hexagonal AlRhRuZr in P6$_{3}$mc, hexagonal
functional: r2SCAN
shear modulus: 44 GPa
Young's modulus: 123 GPa

tetragonal Tl$_{3}$Zr in I4/mmm, tetragonal
functional: r²SCAN+rVV10
shear modulus: 23 GPa
Young's modulus: 62 GPa

rhombohedral Ti$_{3}$MnMgCaO$_{8}$ in R3m, rhombohedral
functional: r2SCAN
shear modulus: 68 GPa
Young's modulus: 177 GPa

trigonal LaSbSiO$_{6}$ in P312, trigonal
functional: r2SCAN
shear modulus: 70 GPa
Young's modulus: 184 GPa

orthorhombic AlCoVB$_{6}$ in Pbam, orthorhombic
functional: r2SCAN
shear modulus: 102 GPa
Young's modulus: 259 GPa

LiY6Al3Se14 in P3
functional: r²SCAN+rVV10
shear modulus: 32 GPa
Young's modulus: 82 GPa

monoclinic SiO$_{2}$ in C2/c, monoclinic
functional: r2SCAN
shear modulus: 68 GPa
Young's modulus: 175 GPa
observed: SiO2 (amorphous, fused silica): Young's modulus = 69 GPa (fiber); SiO2 (amorphous, glass): shear modulus = 31 GPa

tetragonal IrSrAs in P4/nmm, tetragonal
functional: r²SCAN+rVV10
shear modulus: 32 GPa
Young's modulus: 77 GPa

rhombohedral Sr$_{6}$YFeB$_{6}$O$_{18}$ in R$\bar{3}$, rhombohedral
functional: r²SCAN+U
shear modulus: 48 GPa
Young's modulus: 122 GPa

Rb2CuOsO6 in I4/mmm
functional: r²SCAN+U
shear modulus: 41 GPa

hexagonal W$_{2}$ScC$_{3}$ in P6$_{3}$/mcm, hexagonal
functional: r2SCAN
shear modulus: 218 GPa
Young's modulus: 532 GPa

trigonal SrO$_{2}$ in P3$_{1}$21, trigonal
functional: r²SCAN+rVV10
shear modulus: 23 GPa
Young's modulus: 65 GPa